Simulation summary

r2SCAN meta-GGA predicts that GdRu2Si (Cmcm) has a bulk modulus B of 158 GPa. r2SCAN meta-GGA predicts that LiSc4Fe3Ir8 (Pm-3m) has a calculated VBM–CBM gap of 0.0 eV. r2SCAN meta-GGA gives a neutral vacancy on the O sublattice (V_O) in Sr2Nb2O7 (strontium pyroniobate) (Cmc2_1) (in the oxygen-rich limit) a defect formation energy of 5.8 eV. r2SCAN+rVV10 predicts that PrC12Br2 (Pmm2) has a density of 3.46 g/cm^3 and an electronic DOS g(E_F) of 0.124 per eV per atom. r2SCAN meta-GGA predicts that AlNbReO6 (Cmmm) (no spin) has a formation enthalpy of -2.5 eV/atom. r2SCAN+rVV10 gives GdAg16Hg7GaGe7Te16Se16 (P2) (remark: the magnetic order is undecided) a magnetic moment of 0.1 μB/atom. r2SCAN meta-GGA gives barium oxyapatite (Ba10O(PO4)6) a volume of 17 Å³ per atom. r2SCANh predicts that KBaPtInTe4 (I4/mcm) has a volume of 33 Å³ per atom. r2SCAN+rVV10 predicts that Ra2As (P-3m1) has a formation enthalpy of -0.9 eV/atom. HSE06 hybrid DFT gives Y3OsO7 (Cmcm) a calculated VBM–CBM gap of 2.4 eV. r2SCAN meta-GGA predicts that K3YH6 (P2_1/c) has a magnetic moment of 0.0 μB/atom. r2SCAN meta-GGA gives LuTa3O9 (Pmc2_1) a density of 8.52 g/cm^3, a signed distance to the hull of all other phases (positive above) of 18 meV per atom and a cohesive energy E_c of 7.41 eV/atom.